DFT results

- grain boundary diffusion of Sn along the Σ5 (210)[001] symmetric tilt grain boundary in fcc Ir: DFT-PBEsol (remark: the same calculation in r2SCAN missed its lab check) energy of the substitutional Sn above the most stable state of Sn there 0.00 eV, energy of the pair of substitutional Sn and a vacancy on Ir sites above the most stable state of Sn there 0.26 eV, energy of the Sn interstitial or interstitialcy above the most stable state of Sn there 1.88 eV